transition-state theory on HSE06-D3(BJ)//r2SCAN+rVV10 with a CCSD(T) cluster correction predicts that the reaction O-SiHCl2* + OH → O-SiCl2* + H2O (hydrogen abstraction by a radical; following O-H* + SiHCl3 → O-SiHCl2* + HCl; the grafted Si is bonded to one O of the surface) on α-cristobalite SiO$_2$(101) surface with 4.9 single silanol groups/nm² (cell area 1.63 nm²) (remark: not checked against measurements; a higher saddle may lie on the way; depends by tenths of an eV on whether the radical is hydrogen-bonded; depends on whether the radical takes a hydrogen bond; the saddle covers only a later part of the step) has a log10 of the gas-surface reaction rate per available site (s⁻¹) at a reactant partial pressure of 1 Torr and 100 °C of 5.1, a log10 of the gas-surface reaction rate per available site (s⁻¹) at a reactant partial pressure of 1 Torr and 200 °C of 4.7, a log10 of the gas-surface reaction rate per available site (s⁻¹) at a reactant partial pressure of 1 Torr and 300 °C of 4.5, a log10 of the gas-surface reaction rate per available site (s⁻¹) at a reactant partial pressure of 1 Torr and 400 °C of 4.4, a lg k (k in s⁻¹) from the initial state at 100 °C of -8.3 and a lg k (k in s⁻¹) from the initial state at 200 °C of -4.0.